First-principles data

Within r2SCAN meta-GGA, ordered Mg0.75Cd0.25O [#215] is found to have a D_calc of 4.023 g cm⁻³, a mean nearest-neighbour distance of 2.009 Å, a cell parameter a of 4.686 Å and an average Cd-site bond length (4 nearest neighbors) of 2.179 Å.
Within r2SCAN meta-GGA, Ru2YMg2 [#139] is found to have a D_calc of 5.618 g cm⁻³, a mean nearest-neighbour distance of 2.639 Å, a cell parameter a of 4.151 Å, a cell length c of 11.65 Å and an average Ru-site bond length (5 nearest neighbors) of 2.639 Å.
Within r2SCAN meta-GGA, Zn2Cd2BeSe5 [#44] is found to have a D_calc of 5.300 g cm⁻³, a mean nearest-neighbour distance of 2.447 Å, a cell parameter a of 4.022 Å, a unit-cell parameter b of 4.022 Å, a cell length c of 29.42 Å and an average Se-site bond length (4 nearest neighbors) of 2.497 Å.
Within GGA-PBEsol, BiEu2Na3S6 [#12] is found to have a D_calc of 4.624 g cm⁻³, a mean nearest-neighbour distance of 2.814 Å, a cell parameter a of 6.981 Å, a unit-cell parameter b of 12.09 Å, a cell length c of 6.986 Å and a lattice parameter β (conventional cell) of 109.4 deg.
ordered YNi4Sn0.5Ge0.5 [#71] was studied in r2SCAN meta-GGA, where its D_calc equals 8.076 g cm⁻³, its mean nearest-neighbour distance equals 2.481 Å, its cell parameter a equals 4.988 Å, its unit-cell parameter b equals 8.082 Å, its cell length c equals 8.556 Å and its average distance d_avg from Sn to the 8 nearest atoms equals 2.545 Å.
AlPt2La [#166] was studied in r2SCAN meta-GGA, where its D_calc equals 11.04 g cm⁻³, its mean nearest-neighbour distance equals 2.723 Å, its cell parameter a equals 4.319 Å, its cell length c equals 15.54 Å and its average Al-site bond length (6 nearest neighbors) equals 2.580 Å.
Na2PH [#107] was studied in r2SCAN meta-GGA, where its D_calc equals 1.616 g cm⁻³, its mean nearest-neighbour distance equals 1.970 Å, its cell parameter a equals 4.992 Å, its cell length c equals 6.429 Å and its average distance from the P site to its first coordination shell equals 1.434 Å.
CrLi2OBr5 [#8] was studied in HSE06 hybrid DFT, where its D_calc equals 3.140 g cm⁻³, its mean nearest-neighbour distance equals 2.208 Å, its cell parameter a equals 7.404 Å, its unit-cell parameter b equals 11.49 Å, its cell length c equals 6.913 Å and its lattice parameter β (conventional cell) equals 120.0 deg.
Within HSE06 hybrid DFT, Zn2Pb3Te5 [#119] is found to have a D_calc of 5.886 g cm⁻³, a mean nearest-neighbour distance of 2.877 Å, a cell parameter a of 4.621 Å, a cell length c of 36.74 Å and an average Pb-site bond length (4 nearest neighbors) of 3.132 Å.
Within r2SCAN meta-GGA, NbCs2OF5 [#107] is found to have a D_calc of 4.007 g cm⁻³, a mean nearest-neighbour distance of 2.200 Å, a cell parameter a of 6.326 Å, a cell length c of 9.729 Å and an average distance from the Nb site to its first coordination shell of 1.757 Å.
ordered LiAgSe0.75S0.25 [#8] was studied in r2SCAN meta-GGA, where its D_calc equals 5.166 g cm⁻³, its mean nearest-neighbour distance equals 2.520 Å, its cell parameter a equals 8.917 Å, its unit-cell parameter b equals 8.385 Å, its cell length c equals 7.684 Å and its lattice parameter β (conventional cell) equals 125.4 deg.
Within HSE06 hybrid DFT, CuAgMnSiTe4 [I-4] is found to have a D_calc of 5.417 g cm⁻³, a mean nearest-neighbour distance of 2.605 Å, a cell parameter a of 6.208 Å, a cell length c of 12.17 Å and an average Mn-site bond length (4 nearest neighbors) of 2.797 Å.
Within r2SCAN meta-GGA, Sn3Mg [#221] is found to have a D_calc of 6.224 g cm⁻³, a mean nearest-neighbour distance of 3.298 Å, a cell parameter a of 4.665 Å and an average Sn-site bond length (12 nearest neighbors) of 3.298 Å.
Within r2SCAN meta-GGA, InCu2Sr2Si [#99] is found to have a D_calc of 5.133 g cm⁻³, a mean nearest-neighbour distance of 2.738 Å, a cell parameter a of 4.458 Å, a cell length c of 7.246 Å and an average Cu-site bond length (2 nearest neighbors) of 2.447 Å.
Al6ZnCuLa2 [#99] was studied in r2SCAN meta-GGA, where its D_calc equals 4.741 g cm⁻³, its mean nearest-neighbour distance equals 2.632 Å, its cell parameter a equals 4.304 Å and its cell length c equals 10.75 Å.
Within HSE06 hybrid DFT, RhInNa2Cl6 [#146] is found to have a D_calc of 3.023 g cm⁻³, a mean nearest-neighbour distance of 2.604 Å, a cell parameter a of 6.703 Å, a cell length c of 20.18 Å and an average In-site bond length (6 nearest neighbors) of 2.539 Å.
Within r2SCAN meta-GGA, CdCaSi [#129] is found to have a D_calc of 4.313 g cm⁻³, a mean nearest-neighbour distance of 2.894 Å, a cell parameter a of 4.369 Å, a cell length c of 7.286 Å and an average Cd-site bond length (12 nearest neighbors) of 3.059 Å.
Cd3Co2FeRh3Sc3 [#44] was studied in GGA-PBEsol, where its D_calc equals 8.587 g cm⁻³, its mean nearest-neighbour distance equals 2.675 Å, its cell parameter a equals 4.416 Å, its unit-cell parameter b equals 13.27 Å, its cell length c equals 6.297 Å and its average distance d_avg from Fe to the 8 nearest atoms equals 2.763 Å.
ordered CsAuSe0.5Te0.25S0.25 [#44] was studied in HSE06 hybrid DFT, where its D_calc equals 5.782 g cm⁻³, its mean nearest-neighbour distance equals 2.834 Å, its cell parameter a equals 7.379 Å, its unit-cell parameter b equals 14.62 Å, its cell length c equals 8.716 Å and its average distance from the Cs site to its first coordination shell equals 3.994 Å.
Within r2SCAN meta-GGA, MnHf3P4 [#156] is found to have a D_calc of 9.061 g cm⁻³, a mean nearest-neighbour distance of 2.484 Å, a cell parameter a of 3.622 Å, a cell length c of 11.52 Å and an average Mn-site bond length (6 nearest neighbors) of 2.352 Å.
Al6Cu2Ru3Fe [#107] was studied in r2SCAN meta-GGA, where its D_calc equals 6.939 g cm⁻³, its mean nearest-neighbour distance equals 2.522 Å, its cell parameter a equals 4.257 Å, its cell length c equals 17.11 Å, its average distance d_avg from Fe to the 14 nearest atoms equals 2.715 Å and its average distance d_avg from Ru to the 14 nearest atoms equals 2.727 Å.
Within HSE06 hybrid DFT, HfHgF6 [#225] is found to have a D_calc of 5.176 g cm⁻³, a mean nearest-neighbour distance of 2.029 Å, a cell parameter a of 8.585 Å and an average Hg-site bond length (6 nearest neighbors) of 2.303 Å.
Within r2SCAN meta-GGA, GaAsSiO [#129] is found to have a D_calc of 4.592 g cm⁻³, a mean nearest-neighbour distance of 2.218 Å, a cell parameter a of 3.537 Å, a cell length c of 10.91 Å and an average Ga-site bond length (4 nearest neighbors) of 1.975 Å.
Within r2SCAN meta-GGA, ZnCoV4 [#123] is found to have a D_calc of 7.119 g cm⁻³, a mean nearest-neighbour distance of 2.514 Å, a cell parameter a of 2.536 Å, a cell length c of 11.90 Å and an average Co-site bond length (12 nearest neighbors) of 2.507 Å.